1. oxalic acid cleavage of the Mo-O bond in MoO₂(OH)-OMoO₂OH, a cluster model of MoO₃, in aqueous solution, extra explicit waters: 3, etchant: 1 M, path: new group binds to the metal first: ωB97M-V/C-PCM//B3LYP-D4 (remark: this method missed its lab check; no saddle was found, so a constrained structure stands in for it; includes the metal's uptake of water; the metal may hold too few waters; forms with a further bridge, which can be much lower, were left out) Gibbs energy of the second transition state relative to the separated reactants (Mo-O forms, 25 °C) -2.2 kJ/mol